Simulation summary

| compound | symmetry | functional | remark | result |
|---|---|---|---|---|
| CaCu₂GaAl intermetallic | Imm2 | r²SCAN | - | mean atomic volume 17.5 Å³ per atom |
| C₁₀H₆Br₂Cl₂CuF₂N₂ | P2₁/c | r2SCAN+rVV10 | - | m*_DOS (electrons) 17 m0; electron effective density of states (Nc) at 300 K 1.8e+21 cm⁻³; splitting between the lowest CB and the next like-spin CB 0.00 eV; energy offset to the CBM of the other spin channel 1.12 eV; DOS effective mass m*_DOS (holes) 9.2 m0; hole effective density of states (Nv) at 300 K 7e+20 cm⁻³ |
| scandium manganese boride Sc₃Mn₇B₂ | R-3m | r²SCAN | - | average volume of scandium atoms by Bader partitioning 11.5 Å³; average volume of manganese atoms by Bader partitioning 15.6 Å³; average volume of boron atoms by Bader partitioning 11.1 Å³ |
| Rb₃IO₅ | Cmcm | r²SCAN | elastically unstable | elastic stiffness C11 68.3 GPa; elastic stiffness C12 15.2 GPa; elastic stiffness C13 26.8 GPa; elastic stiffness C22 37.2 GPa; elastic stiffness C23 25.8 GPa; elastic stiffness C33 67.4 GPa |
| Cr2ZrSe4 | C2/m | r²SCAN | - | density of states at the Fermi energy 0.35 per eV per atom |
| C₂₈H₂₀Fe₂N₄O₂₀Sr | P-1 | r2SCAN+rVV10 | - | shear modulus of elasticity 9.1 GPa; tensile modulus 24.4 GPa; transverse contraction ratio 0.34; density 2.01 g/cm³; inverse volume compressibility 22.4 GPa; universal anisotropy factor A_U 2.5 |
| CoCl₂·2H₂O | C2/m | r2SCAN+U+rVV10 | - | average volume of cobalt atoms by Bader partitioning 9.9 Å³; average volume of oxygen atoms by Bader partitioning 16.6 Å³; average volume of hydrogen atoms by Bader partitioning 2.0 Å³; average volume of chlorine atoms by Bader partitioning 27.6 Å³ |
| cerium silver protactinium oxide CeAgPa₂O₈ | F222 | r²SCAN | - | closest Pa–O contact distance 2.19 Å; closest Ag–O contact distance 2.21 Å; closest Ce–O contact distance 2.30 Å |
| SrYS2 | P4/mmm | r²SCAN | - | real part of the relative permittivity at 633 nm -0.90; dielectric loss factor ε″ at 633 nm wavelength 1.3 |
| strontium platinum arsenide SrPtAs | I4₁md | r²SCAN | - | magnitude of e²qQ/h at the As site 54.7 MHz; highest NQR transition frequency for As 27.8 MHz |
| lithium strontium bismuth oxide LiSr₂BiO | P4/mmm | r²SCAN | - | formation energy relative to the convex hull 70 meV per atom; cohesive energy of the solid 3.78 eV atom⁻¹; density 5.63 g/cm³; formation enthalpy with spin-orbit coupling -1.710 eV atom⁻¹ |
| YNiSiC | P4/nmm | r²SCAN | - | principal component of the electric field gradient at the yttrium site 5.27 ×10²¹ V/m²; EFG asymmetry (Y) 0.00; principal component of the electric field gradient at the nickel site -0.45 ×10²¹ V/m²; EFG asymmetry (Ni) 0.00; magnitude of e²qQ/h at the Ni site 1.75 MHz; highest NQR transition frequency for Ni 0.874 MHz |